First-principles data

Formula, Space group, Method, Result
AcNp₂O₈, "Cm, no. 8", r²SCAN+U, volume 16.0 A^3/atom
C₈H₅BF₃IO₄, "P-1, no. 2", r²SCAN+rVV10, average Bader charge of C 0.33 e; average Bader charge of H 0.21 e; average Bader charge of B 2.30 e; average Bader charge of O -1.30 e; average Bader charge of I 1.23 e; average Bader charge of F -0.67 e
AgSn₅, "Cmmm, no. 65", r2SCAN, Drude plasma energy ħΩ_p 7.80 eV; r.m.s. Fermi speed 11.6 ×10⁵ m/s; product of electrical resistivity ρ and carrier mean free path λ 9.98 ×10⁻¹⁶ Ω m²; minimum plasma frequency 5.53 eV; largest principal plasma frequency 9.13 eV; electrical resistivity times electron mean free path (ρ·λ) for transport along the best axis 7.52 ×10⁻¹⁶ Ω m²
RbPuF₆, "R-3, no. 148", r2SCAN, valence-band hole effective mass within the ab plane 49 m_e
Ni₂PtS₄, "Imma, no. 74", HSE06, highest Ni on-site moment magnitude within atom-centered spheres 1.34 μB
TiNbMoAl, "P4mm, no. 99", r2SCAN, absorptive part ε_2 of the interband dielectric function averaged from 800 to 2500 nm 45
Mn₃B, "I-4, no. 82", r2SCAN, average Bader charge of Mn 0.35 e; average Bader charge of B -1.06 e
K₂Li₂TiS₄, "P4₂/mcm, no. 132", r2SCAN, principal component of the electric field gradient at the sulfur site 1.31 ×10²¹ V/m²; η of the EFG at S 0.19; magnitude of e²qQ/h at the S site 2.20 MHz; frequency of the uppermost S NQR line 1.11 MHz